{"compound": "Li3Hg2In3Se8", "space_group": "P-4", "method": "HSE06", "calculated minimum direct band gap [eV]": 1.798}
{"compound": "MgMnZn2N", "space_group": "P4/mmm", "method": "PBEsol", "remark": "not the ground state", "magnetic moment [Bohr magnetons per atom]": 0.53}
{"compound": "In₂TiBr₂I₄", "space_group": "C2/m, no. 12", "system": "in the unit cell of In₂ZrBr₂I₄", "method": "PBEsol", "m_e* [m0]": 1.21}
{"compound": "lanthanum arsenate (LaAsO₄)", "space_group": "I4₁/amd, no. 141", "system": "-3% biaxial (001) strain at constant perpendicular cell length", "method": "PBEsol", "remark": "doubtful: two programs disagree under PBEsol", "energy relative to the unstrained structure [meV per atom]": 23.35}
{"compound": "CsCuGeF₆", "space_group": "P312, no. 149", "method": "PBE0", "calculated electronic band gap [eV]": 3.92}
{"compound": "Mo₂Co", "space_group": "I4/mcm, no. 140", "method": "r2SCAN", "density ρ [g/cc]": 10.02, "nearest-neighbor distance averaged over all atoms [Å]": 2.479, "unit-cell parameter a [Å]": 5.909, "c [Å]": 4.763, "average distance from the Mo site to its 15 nearest neighbors [Å]": 2.874}
{"compound": "C₄S₆", "space_group": "P2₁/c, no. 14", "system": "1.5 GPa", "method": "r2SCAN+D4", "average volume per atom [Å^3/atom]": 17.2}
{"compound": "Fe₄B₃", "space_group": "C2/c, no. 15", "method": "MACE-MPA-0 (machine-learned potential)", "remark": "without LO-TO splitting", "highest-frequency Γ mode without LO–TO splitting [cm^-1]": 705}
{"compound": "CdAg₃", "space_group": "Cmcm, no. 63", "method": "PBEsol", "D(E) averaged from about 0.2 eV below to about 0.2 eV above E_F [states/eV per atom]": 0.221, "relative energy E_rel (reference: Pm3̄m structure) [meV per atom]": 12.97}
{"compound": "Ba₃Sr₂PbO₆", "space_group": "C2, no. 5", "method": "PBEsol", "average volume per atom [Å^3/atom]": 18.9}
{"compound": "MgAg₂SnSe₄", "space_group": "I4̄2m, no. 121", "system": "-0.75% (110) biaxial strain", "method": "HSE06", "average volume per atom [Å^3/atom]": 27.4}
{"compound": "CrRhPd₆", "space_group": "P4/mmm, no. 123", "method": "r2SCAN", "remark": "not the ground state; doubtful", "compression modulus [GPa]": 180}
{"compound": "monoclinic scandium oxyfluoride", "space_group": "P2₁/c, no. 14", "system": "+2% (001) biaxial strain", "method": "r2SCAN", "⟨σ_∥⟩ (tension positive) [GPa]": 5.469}
{"compound": "AgNa₂Cl₃", "space_group": "P3̄m1, no. 164", "method": "PBEsol0", "calculated minimum direct band gap [eV]": 5.012}
{"compound": "Hf₂Pt₆B", "space_group": "Fm3̄m, no. 225", "system": "in the unit cell of Ti₂Pt₆B", "method": "GAM", "D(E) averaged from about 0.2 eV below to about 0.2 eV above E_F [states/eV per atom]": 0.974}
{"compound": "Sc₂IrAgAl₄", "space_group": "Amm2, no. 38", "method": "r2SCAN", "average volume per atom [Å^3/atom]": 17.5}
{"compound": "ZrSe3", "space_group": "P21/m", "system": "+0.8% uniaxial strain along [001]", "method": "HSE06+D3", "calculated minimum direct band gap [eV]": 1.359, "energy relative to the unstrained structure [meV per atom]": 0.085, "σ (uniaxial, tension positive) [GPa]": 0.195}
{"compound": "Au₅Al", "space_group": "P4/mmm, no. 123", "method": "HISS", "calculated electronic band gap [eV]": 0.00}
{"compound": "Zr₂CrAu", "space_group": "P4/mmm, no. 123", "method": "MACE-MPA-0 (machine-learned potential)", "C44 [GPa]": 31.23, "ν_VRH": 0.368, "polycrystalline longitudinal elastic wave velocity v_l [km s⁻¹]": 3.876, "S-wave velocity of the polycrystalline material [km s⁻¹]": 1.772, "Debye temperature Θ_D from the average sound velocity [K]": 224.3}
{"compound": "Ca₆Cd₂N", "space_group": "Fm3̄m, no. 225", "system": "+0.5% (111) biaxial strain", "method": "r2SCAN", "calculated electronic band gap [eV]": 0.00}
{"compound": "CdMnTe₂", "space_group": "R3m, no. 160", "method": "rSCAN", "remark": "not the ground state", "magnetic moment [Bohr magnetons per atom]": 1.25}
{"compound": "Pb₄CdS₃Se₂", "space_group": "R3m, no. 160", "system": "-0.75% (112̄0) biaxial strain", "method": "HSE06", "c [Å]": 51.10, "density ρ [g/cc]": 7.612, "nearest-neighbor distance averaged over all atoms [Å]": 2.905, "shortest Cd–neighbor distance in the first coordination shell [Å]": 2.749, "maximum distance from Cd to its first-shell neighbors [Å]": 2.889, "strain component in the direction normal to (112̄0) [%]": 0.797}
{"compound": "CaPd₃Si₂", "space_group": "P6/mmm, no. 191", "method": "r2SCAN", "average volume per atom [Å^3/atom]": 17.1}
{"compound": "Ag₅Pt₄Ni", "space_group": "Pmmm, no. 47", "system": "in the unit cell of Co₅Pt₄Ni", "method": "PBEsol", "D(E) averaged from about 0.2 eV below to about 0.2 eV above E_F [states/eV per atom]": 0.762}
{"compound": "Sr₂NiSeO₆", "space_group": "I4/m, no. 87", "method": "r2SCAN", "remark": "not the ground state", "m_e* [m0]": 1.00}
{"compound": "SrPbLa₂CoTe₂O₁₂", "space_group": "R3, no. 146", "method": "r2SCAN+rVV10", "magnetic moment [Bohr magnetons per atom]": 0.16}
{"compound": "Pd₂Sn₃", "space_group": "P6₃/mmc, no. 194", "system": "-4.5% (101̄0) biaxial strain", "method": "v2-sregTM", "D(E) averaged from about 0.2 eV below to about 0.2 eV above E_F [states/eV per atom]": 0.310}
{"compound": "Ta₂CoB₂", "space_group": "Immm, no. 71", "method": "LAK", "D(E) averaged from about 0.2 eV below to about 0.2 eV above E_F [states/eV per atom]": 0.500}
{"compound": "HNiTe₂", "space_group": "Pmn2₁, no. 31", "method": "rev-vdW-DF2", "formation energy per atom [eV atom⁻¹]": 0.00}
{"compound": "Co₃Ni₄", "space_group": "I4/mmm, no. 139", "system": "4 GPa", "method": "PBEsol", "unit-cell parameter a [Å]": 2.424, "c [Å]": 24.25, "density ρ [g/cc]": 9.590, "nearest-neighbor distance averaged over all atoms [Å]": 2.424, "shortest Ni–neighbor distance in the first coordination shell [Å]": 2.424, "maximum distance from Ni to its first-shell neighbors [Å]": 2.458}
{"compound": "AlLuO₃", "space_group": "R3̄c, no. 167", "method": "HSE06", "calculated electronic band gap [eV]": 5.17}
{"compound": "Co₂AlGa₂", "space_group": "P3̄m1, no. 164", "method": "r2SCAN", "density ρ [g/cc]": 7.093, "nearest-neighbor distance averaged over all atoms [Å]": 2.403, "unit-cell parameter a [Å]": 3.991, "c [Å]": 4.824, "average distance from the Ga site to its 11 nearest neighbors [Å]": 2.646}